{"formula": "AuHfZr", "sg": "P4/mmm", "xc": "r²SCAN", "resistivity–mean free path product along the worst axis [×10⁻¹⁶ Ω m²]": 28.5}
{"formula": "Cs2PoCl6", "sg": "Fm-3m", "xc": "r2SCAN shifted to the HSE06 gap + spin-orbit coupling", "n∞": 1.97, "optical dielectric constant": 3.90, "real part of the complex refractive index at 589 nm": 2.09, "reciprocal dispersive power": 9.1, "absorption threshold for vertical transitions at α = 1 μm⁻¹ [eV]": 3.33, "computed blueshift of the absorption onset from the bandgap [eV]": 0.35, "measured": "refractive index 1.86 (cubic, at 589 nm)"}
{"formula": "Ba3F10Zr", "sg": "Cmcm", "xc": "r²SCAN", "conduction-band effective mass [m₀]": 17.00}
{"formula": "Au4Ca2Pt3", "sg": "Fmmm", "xc": "r²SCAN", "cell volume per atom [Å3/atom]": 19}
{"formula": "W3Co3C", "sg": "Fd-3m", "xc": "r²SCAN", "density of states at the Fermi energy including spin-orbit interaction [per eV per atom]": 0.76, "cohesive energy with SOC [eV atom⁻¹]": 6.27}
{"formula": "Ba2In3Sn4Zn", "sg": "P-4m2", "xc": "r²SCAN", "L* value": 82, "a*": 0.00, "b* coordinate in CIELAB colour space": 0.00, "CIELAB chroma": 0.00}
{"formula": "CaCr2InO8", "sg": "I-4m2", "xc": "r2SCAN+U shifted to the HSE06 gap", "RI at 589 nm (polarization ⊥ c)": 3.26, "index of refraction along c at a wavelength of 589 nm": 4.33}
{"formula": "InPd6Zn3", "sg": "P2_1/m", "xc": "r²SCAN", "average Bader volume of Pd [Å3]": 16.5, "average Bader volume of Zn [Å3]": 11.2, "average Bader volume of In [Å3]": 15.3}
{"formula": "monoclinic europium diiodide", "xc": "r2SCAN+rVV10", "shortest Eu–I bond length [Å]": 3.24}
{"formula": "BBr4Dy4I", "sg": "C2/m", "xc": "r2SCAN+rVV10", "ε2 at 3 eV excluding the intraband (Drude) term": 3.8, "ε2 at 5 eV excluding the intraband (Drude) term": 3.6}
{"formula": "Br6Ca2Sn", "sg": "R-3m", "xc": "r2SCAN+rVV10", "electron mass m* in the basal (ab) plane [m₀]": 0.34}
{"formula": "Ag2AuBa3", "sg": "Cmmm", "xc": "r²SCAN", "resistivity–mean free path product along the worst axis [×10⁻¹⁶ Ω m²]": 14.4}
{"formula": "CuNbRh2", "sg": "P4/mmm", "xc": "r²SCAN", "Vzz at the Cu nucleus [×10²¹ V/m²]": -2.79, "η of the EFG at Cu": 0.00, "Cu quadrupolar coupling magnitude [MHz]": 14.8, "highest pure quadrupole resonance frequency of copper [MHz]": 7.42}
{"formula": "AsScTi", "sg": "P4/nmm", "xc": "r²SCAN", "number of electrons in occupied 3d states per Sc atom": 2.0, "occupied Sc 3d band center relative to the Fermi level [eV]": -1.91, "number of electrons in occupied 3d states per Ti atom": 3.0, "occupied Ti 3d band center relative to the Fermi level [eV]": -1.54, "number of electrons in occupied 4s states per As atom": 1.5, "occupied As 4s band center relative to the Fermi level [eV]": -11.83}
{"formula": "AgPd2Zr", "sg": "Pmmn", "xc": "r²SCAN", "ΔHf [eV atom⁻¹]": -0.6}
{"formula": "MnCrTeO6", "sg": "C2/c", "xc": "r2SCAN+U", "ΔHf [eV atom⁻¹]": -1.7}